crystal	symmetry	case	functional	remark	surface energy [J/m²]
tetragonal BaLi2GeO4(100) surface	I-42m	8.1 Å film	rigid-ion Morse (force field)	-	0.89
tetragonal CaSr4Ba(110) surface	P4/mmm	6.7 Å film	r²SCAN	doubtful: the cells may differ in a second way, such as a distortion that only some of them made, so their differences needn't come from the stated change	0.37
hexagonal Pd2BaGe(11-20) surface	P63/mmc	4.4 Å film	PET-OMat-S (machine-learned potential)	-	0.70
tetragonal WVGeSi3(110) surface	P4mm	9.0 Å film	PBEsol	-	2.31
orthorhombic GaPdMg(100) surface	Pnma	5.8 Å film	r²SCAN	-	1.09
MoRuAl	I4mm	(110) surface, 4.2 Å film	PET-OMat-S (machine-learned potential)	-	2.42
Ni6Zn8Ga	R-3	(10-11) surface, 11.1 Å film	r2SCAN+rVV10	-	1.79
tetragonal CuAu2Ta(110) surface	P4mm	6.1 Å film	PET-OMAD-S (machine-learned potential)	-	1.71
Y3Rh2In	P4/mmm	(110) surface, 4.8 Å film	HSE06	doubtful: it includes the strain energy of another functional's geometry	1.03
orthorhombic MoTi3C3(001) surface	Cmcm	6.4 Å film	PBEsol	-	2.00
Ta2Nb7	C2/m	(010) surface, 7.0 Å film	r²SCAN	-	2.31
AgCu	P4/nmm	(101) surface, 8.3 Å film	PET-OMAD-S (machine-learned potential)	-	1.43
rhombohedral CsO3Br(11-20) surface	R3m	9.7 Å film	HISS+SOC	doubtful: it includes the strain energy of another functional's geometry	0.15
rhombohedral ZnNiIrBa(11-20) surface	R3m	6.4 Å film	r2SCAN+rVV10	doubtful: the cells may differ in a second way, such as a distortion that only some of them made, so their differences needn't come from the stated change	1.26
Ti2BN	Cmcm	(001) surface, 9.0 Å film	HISS	doubtful: it includes the strain energy of another functional's geometry	3.11
tetragonal SrS3(100) surface	P-421m	16.6 Å film	mBEEF	doubtful: it includes the strain energy of another functional's geometry	0.32